DFT results

crystal, system, method, remark, average interatomic distance in the bonds that stretch [angstrom]
amorphous SiO2 slab bearing 4.1 OH per square nanometer of surface, "band of the antisymmetric Si-O stretch of O bonded to C and Si (mixed with the skeletal bend at Si bonded to C and three O; O-C stretch of CH3 bonded to O; one mode per cell) at the reacting site after the step O-H* + Si(nPr)(OMe)3 → O-Si(nPr)(OMe)2* + MeOH, 1.5 nm² per periodic cell", rev-vdW-DF2, "one small patch, and a learned potential made the glass; the product may have lower forms", 1.651